DFT results

Q: What does HSE06 hybrid DFT give for a neutral Pt vacancy (site 3 of 4) in Ca2Pt7CuP3 (I-4m2) (26-atom cell, from the pure elements) (remark: doubtful: it includes the strain energy of another functional's geometry)?
A: The energy of formation is 1.62 eV.

Task: estimate the r2SCAN meta-GGA result for a neutral Al monovacancy (site 2 of 4) in Al₄Ga₄N₇P (Cm, no. 8) (32-atom cell, from the pure elements) (remark: doubtful: a label or description may not fit the structure that was computed).
Answer: energy of formation 3.25 eV

Q: What does MACE-MPA-0 (machine-learned potential) give for a neutral Sr monovacancy in Ni₄Sr₃Ge₄ (I-43m, no. 217) (33-atom cell, from the pure elements)?
A: The energy of formation is 2.02 eV.

Q: What does DFT (PBEsol) give for neutral antisite Ru on the W sublattice (next to 4 Pt, 4 Ru and 4 W) in Pt₂Ru₃W₃ (Pmmm, no. 47) (32-atom cell, from the pure elements)?
A: The energy of formation is 0.00 eV.

Q: What does r2SCAN meta-GGA give for a neutral W monovacancy in WNb₃ (R-3m, no. 166) (32-atom cell, Nb-rich)?
A: The energy of formation is 3.42 eV.

Q: What does DFT (PBEsol) give for neutral antisite Sb on the As sublattice (5-fold site) in Ir₄La₂SbAs₃ (P-4m2, no. 115) (30-atom cell, from the pure elements)?
A: The energy of formation is 0.42 eV.

Q: What does r2SCAN meta-GGA give for a neutral Se monovacancy (site 5 of 5) in HgCd₅Se₅Te (Cm, no. 8) (36-atom cell, from the pure elements)?
A: The energy of formation is 2.08 eV.

Task: estimate the DFT (PBEsol) result for a neutral Au monovacancy (next to 8 Au, 1 Ba and 5 Pd) in Au₇Pd₅Ba (C2, no. 5) (26-atom cell, from the pure elements).
Answer: energy of formation 0.97 eV

Q: What does r2SCAN meta-GGA give for a neutral B monovacancy in Pd₄Pt₂Y₂B (I4/mmm, no. 139) (36-atom cell, from the pure elements)?
A: The energy of formation is -0.08 eV.

Q: What does PET-MAD-S 1.6 (machine-learned potential) give for neutral interstitial Zn in Zn₂CdSe₃ (I-4m2, no. 119) (30-atom cell, from the pure elements)?
A: The energy of formation is 2.41 eV.

Task: estimate the DFT-LDA result for a neutral O interstitial defect in AlIn₂As₃ (P-3m1, no. 164) (24-atom cell, from the pure elements) (remark: doubtful: it includes the strain energy of another functional's geometry).
Answer: energy of formation -2.48 eV

Task: estimate the PET-OMat-S (machine-learned potential) result for a neutral Hf monovacancy (13-fold site) in Rh₂ZrHf₃ (P4/mmm, no. 123) (24-atom cell, from the pure elements).
Answer: energy of formation 2.21 eV